Simulation summary

Task: estimate the PET-OMat-S (machine-learned potential) result for Sc3S4 (space group C2/m).
Answer: formation enthalpy -1.95 eV atom⁻¹

Task: estimate the r2SCAN+rVV10 result for BaRh2P2 (space group I4/mmm) (remark: doubtful: it includes the strain energy of another functional's geometry).
Answer: formation enthalpy -1.09 eV atom⁻¹

Task: estimate the MACE-MPA-0 (machine-learned potential) result for LiMgRh8Zn2Ga4 (space group I4/mmm).
Answer: formation enthalpy -0.61 eV atom⁻¹

Task: estimate the GGA-PBEsol result for Pd3Al (space group Fm-3m).
Answer: formation enthalpy -0.58 eV atom⁻¹

Task: estimate the HSE06 hybrid DFT result for CoPdSi4 (space group R-3m) (remark: doubtful: it includes the strain energy of another functional's geometry).
Answer: formation enthalpy -0.30 eV atom⁻¹

Task: estimate the BEEF-vdW result for Ba4Sr6PdAu (space group Pmmm) (remark: doubtful: it includes the strain energy of another functional's geometry).
Answer: formation enthalpy -0.25 eV atom⁻¹

Q: What does MACE-MPA-0 (machine-learned potential) give for CdPb7Te8 (space group R3m)?
A: The formation enthalpy is -0.28 eV atom⁻¹.

Q: What does r2SCAN+rVV10 give for La4NiO8 (space group Cmmm)?
A: The formation enthalpy is -3.11 eV atom⁻¹.